{"compound": "the gas-phase ion-pair formation e⁻ + ZrOCl2 → ZrOCl⁺ + Cl⁻ + e⁻", "method": "B2GP-PLYP-D3(BJ)//ωB97X-D3(BJ)", "remark": "not checked against measurements", "0 K thermochemical limit for the reaction [eV]": 8.71}
{"compound": "reaction SeBr2(g) + e⁻ → SeBr⁻(g) + Br(g)", "method": "CCSD(T)//ωB97X-D3(BJ)", "remark": "not checked against measurements", "0 K thermochemical limit for the reaction [eV]": -0.52}